Simulation summary

[DFT (LDA)] As2BaGe (I-42d, #122) (remark: doubtful: it includes the strain energy of another functional's geometry): energy of formation = -0.56 eV per atom
[HISS] Sr2PdAg (P4/mmm), (110) surface, 5.3 Å film (remark: doubtful: it includes the strain energy of another functional's geometry): surface energy = 0.45 J/m²
[r2SCAN+D3(BJ)] Ba4S4Se3Te (Cm, #8): energy of formation = -1.63 eV per atom
[DFT-PBEsol] Br4Cu2Zn (I-42m, #121): volume = 24.6 Å³ per atom
[HSEsol] SbAs2Se6 (C2/c): calculated band gap = 0.00 eV
[TM] GaRhV6 (Pm-3, #200), Au replacing Rh (Au_Rh), 1 out of 4: density of states within about 0.4 eV of the Fermi level = 1.156 states/eV per atom
[rev-vdW-DF2] Ge4LaRh6 (P-6m2, #187), neutral N interstitial (N_i), 33-atom supercell: density of states within about 0.4 eV of the Fermi level = 0.434 states/eV per atom
[DFT-PBEsol] ZrTi5BSb2 (Amm2): energy of formation = -0.61 eV per atom
[r2SCAN+D3(BJ)] CdO4SnZn2 (Pm, #6), neutral Zn vacancy defect (VZn) (site 1 of 2), 32-atom supercell (remark: doubtful: a label or description may not fit the structure that was computed): mean outward shift of the defect site's first shell of neighbours = 0.158 Å, largest shift of a host atom = 0.485 Å
[r2SCAN+rVV10] CsK2At3 (P-3m1), (10-10) surface, 4.5 Å film: surface energy = 0.26 J/m²
[DFT-HSE06] (110)-oriented AgBi3Br2O4 surface (Amm2, #38), 7.8 Å thin film: electron affinity = 3.03 eV
[BEEF-vdW] Co2Ti13 (P-1, #2), neutral antisite Ti on the Co sublattice (TiCo), 30-atom supercell: density of states within about 0.4 eV of the Fermi level = 1.289 states/eV per atom
[DFT-r2SCAN] Fr2Na3Br5 (C2/m), (010) surface, 4.7 Å film: surface energy = 0.16 J/m²
[N12-SX] Cd2CsP2Rb (C2/m, #12): calculated band gap = 1.04 eV
[DFT-r2SCAN] In6La5Y (Immm, #71): volume = 30.1 Å³ per atom
[vdW-DF3-opt1] Au3Ag2CuIn2 (Cm), (010) surface, 7.5 Å film: work function = 4.54 eV
[PET-OMAD-S (machine-learned potential)] Mg3La3Ir2Au (P-62m): lowest optical phonon at the zone centre (negative if imaginary) = 63.19 cm⁻¹
[DFT-HSE06] Sc3Ti2TaN6 (C2/m), neutral Sc-on-Ti antisite, 36-atom cell, from the pure elements (remark: doubtful: it includes the strain energy of another functional's geometry): defect formation energy = -0.62 eV
[DFT (LDA)] (001)-oriented Ca2N3Nb surface (C2/c, #15), 7.9 Å thin film: electron affinity = 1.59 eV
[WC] (100)-oriented Co2Ni5Pt2 surface (C2/m, #12), 10.2 Å thin film: work function = 4.22 eV
[DFT-r2SCAN] CsCl-type MnNi: density of states within about 0.4 eV of the Fermi level = 0.492 states/eV per atom, spin polarisation near the Fermi level = -37.11 %, largest spin moment on one atom = 3.855 μB
[SCAN] Al5PAsSb3 (R3m), neutral Al vacancy (next to 4 Sb), 40-atom cell, from the pure elements (remark: doubtful: it includes the strain energy of another functional's geometry): defect formation energy = 2.50 eV
[PET-MAD-S 1.6+D3(BJ) (machine-learned potential)] Cs3H3K2NaP3 (R3, #146): bulk modulus = 14 GPa
[HISS] (010)-oriented Fe2Pd5Pt2 surface (C2/m, #12), 5.7 Å thin film (remark: doubtful: the cells may be in different spin or electronic states, so their differences needn't come from the stated change): net moment = 1.04 μB per atom